Computed values

With HSE06 hybrid DFT, we obtain for a potassium atom occupying an aluminum lattice site in wurtzite AlN (charge -1, spin 1/2, about Cs symmetry, nucleus: Al with 4 N at 1.87 to 1.91 Å, 1.91 Å from the atom with the most spin) (remark: the isotropic part lacks core polarization) an aluminum-27 A-tensor principal value closest to zero of -20.3 MHz, an intermediate-magnitude principal value of the ²⁷Al hyperfine tensor of -22.5 MHz and a principal ²⁷Al hyperfine coupling of largest magnitude of -22.9 MHz.

Calculations on a lanthanum–oxygen defect pair (La_Al–O_i) in alpha-Al2O3 [R-3c] (charge -1, spin 1/2, about C1 symmetry, nucleus: Al with 6 O at 1.80 to 2.05 Å, 2.41 Å from the atom with the most spin) with HSE06 hybrid DFT (remark: this charge is never the stable one; the isotropic part lacks core polarization) yield an aluminum-27 A-tensor principal value closest to zero of -12.6 MHz, an intermediate-magnitude principal value of the ²⁷Al hyperfine tensor of -15.3 MHz and a principal ²⁷Al hyperfine coupling of largest magnitude of -15.7 MHz.